First-principles data

compound; case; functional; r(O-La) at the TS, bond formed [angstrom]; r(H-Cl) at the TS, bond formed [angstrom]; H-O separation at the saddle point (bond broken in the reaction) [angstrom]; Cl-La distance at the transition state, a bond that the reaction breaks, shorter of two [angstrom]; Cl-La distance at the transition state, a bond that the reaction breaks, longer of two [angstrom]; lower bound on the imaginary frequency of the transition state [cm-1]
(10-10)-oriented LaCl3 surface; ligand transfer Cl* + Hacac → acac* + HCl, which hands acac to a top La atom (originally bonded to 8 Cl), lateral cell area of 1.96 nm²; r²SCAN+rVV10; 2.37; 1.32; 1.69; 3.77; 4.18; 32